Relaxed structures from a DFT study of Ga on Si's site next to interstitial H in SiC (P63mc)

They can include metastable forms and reference structures, such as a clean host or a free molecule. Learned potentials proposed many of the starting structures, and made any amorphous part.

A periodic cell (C80GaHSi79, charge -2), relaxed in r2SCAN:
161
Lattice="-6.1558 10.6621 0 7.6947 -2.6655 -10.0771 -12.3115 -5.3311 0" pbc="T T T"
Si -1.548 2.66 -10.076
Si 1.539 2.665 -10.072
Ga -3.074 5.33 -10.064
Si 0.003 5.342 -10.075
C -6.158 -5.329 -8.193
C -3.08 -5.331 -8.192
C -7.697 -2.666 -8.19
C -4.618 -2.664 -8.192
C -1.537 -2.664 -8.192
C 1.542 -2.666 -8.192
C 4.617 -2.661 -8.18
C -9.233 0 -8.187
C -6.158 -0.001 -8.19
C -3.077 0.003 -8.195
C 0.002 0.002 -8.19
C 3.078 -0.001 -8.188
C -10.773 2.665 -8.191
C -7.695 2.665 -8.193
C -4.621 2.665 -8.182
C -1.54 2.664 -8.177
C 1.543 2.664 -8.178
C -6.153 5.33 -8.198
C 0.002 5.332 -8.176
C -3.08 5.332 -8.063
Si -4.621 -6.221 -7.562
Si -6.157 -3.555 -7.559
Si -3.077 -3.553 -7.558
Si 0.007 -3.559 -7.564
Si -7.695 -0.889 -7.557
Si -4.615 -0.884 -7.561
Si -1.539 -0.884 -7.563
Si 1.538 -0.894 -7.56
Si 4.616 -0.891 -7.554
Si -9.234 1.779 -7.56
Si -6.154 1.78 -7.558
Si -3.081 1.782 -7.554
Si -0.004 1.779 -7.555
Si 3.076 1.774 -7.555
Si -7.687 4.445 -7.566
Si 1.536 4.444 -7.555
Si -0.005 7.107 -7.555
Si -4.612 4.447 -7.538
Si -1.548 4.447 -7.538
Si -3.077 7.1 -7.54
C -7.694 -6.216 -5.66
C -9.237 -3.556 -5.663
C -6.161 -3.555 -5.673
C -3.079 -3.552 -5.667
C -10.771 -0.888 -5.658
C -7.696 -0.889 -5.664
C -4.617 -0.882 -5.675
C -1.54 -0.88 -5.676
C 1.537 -0.887 -5.662
C -12.313 1.777 -5.657
C -9.235 1.778 -5.663
C -6.16 1.777 -5.666
C -3.082 1.778 -5.658
C -0.001 1.778 -5.659
C -10.78 4.44 -5.676
C -7.691 4.44 -5.679
C -6.149 7.104 -5.675
C -4.633 4.439 -5.64
C -1.531 4.437 -5.639
C -3.077 7.121 -5.642
Si -1.525 -2.66 -5.053
Si -9.232 5.319 -5.054
Si -9.233 -5.333 -5.035
Si -6.152 -5.326 -5.024
Si -7.696 -2.669 -5.039
Si -4.626 -2.658 -5.039
Si -12.312 -0.001 -5.031
Si -9.232 0.001 -5.036
Si -6.153 0.003 -5.04
Si -3.079 -0.003 -5.024
Si -0.003 0 -5.037
Si -13.851 2.671 -5.03
Si -10.775 2.669 -5.037
Si -7.693 2.67 -5.039
Si -4.621 2.667 -5.029
Si -1.542 2.664 -5.03
Si 1.537 2.665 -5.037
Si -6.166 5.334 -5.015
Si -3.083 5.332 -5.038
Si -4.617 7.996 -5.032
C -7.711 -2.668 -3.16
C -4.666 -2.636 -3.187
C -6.161 0.011 -3.161
C -7.691 2.66 -3.153
C -9.232 5.27 -3.208
C -7.639 8.028 -3.207
C -9.231 -5.331 -3.148
C -10.778 -2.663 -3.15
C -12.313 -0.002 -3.143
C -9.234 0.001 -3.148
C -3.079 -0.02 -3.148
C 0.005 0.008 -3.148
C -13.843 2.667 -3.144
C -10.776 2.657 -3.149
C -4.622 2.663 -3.143
C -1.543 2.661 -3.143
C -12.293 5.341 -3.149
C -6.186 5.347 -3.133
C -3.084 5.332 -3.145
C -4.607 7.998 -3.145
Si -10.771 -4.441 -2.519
Si -7.674 -4.445 -2.524
Si -3.066 -1.877 -2.489
Si -12.318 -1.78 -2.518
Si -9.237 -1.78 -2.518
Si -6.175 -1.766 -2.527
Si -13.855 0.889 -2.518
Si -10.774 0.888 -2.517
Si -7.688 0.893 -2.519
Si -4.607 0.873 -2.521
Si -1.552 0.875 -2.518
Si -9.23 3.547 -2.53
Si -15.383 3.552 -2.519
Si -12.304 3.571 -2.518
Si -6.162 3.571 -2.52
Si -3.084 3.552 -2.52
Si -4.638 6.216 -2.519
Si -10.678 6.261 -2.489
Si -7.804 6.283 -2.489
Si -6.147 8.888 -2.528
H -9.227 7.106 -1.92
C -6.245 -1.726 -0.67
C -10.771 -4.441 -0.625
C -12.315 -1.771 -0.624
C -9.254 -1.778 -0.625
C -13.855 0.881 -0.623
C -10.773 0.889 -0.624
C -7.698 0.902 -0.624
C -4.615 0.886 -0.624
C -1.527 0.909 -0.622
C -12.322 3.534 -0.622
C -9.223 3.543 -0.628
C -15.382 3.553 -0.624
C -6.153 3.554 -0.621
C -3.081 3.553 -0.624
C -10.785 6.106 -0.635
C -13.849 6.219 -0.627
C -7.68 6.213 -0.592
C -4.614 6.22 -0.62
C -6.133 8.885 -0.626
C -9.138 8.953 -0.634
Si -10.779 -2.664 -0.003
Si -7.693 -2.655 -0.016
Si -12.311 0.002 -0.002
Si -9.231 0 -0.005
Si -6.164 -0.008 -0.014
Si -3.064 0.004 -0.003
Si 0 -0.002 -0.006
Si -16.923 2.667 -0.004
Si -13.85 2.658 -0.003
Si -10.769 2.67 -0.008
Si -7.695 2.667 -0.005
Si -4.62 2.657 -0.004
Si -1.539 2.67 -0.004
Si -15.383 5.334 -0.006
Si -12.307 5.318 -0.003
Si -3.083 5.328 -0.003
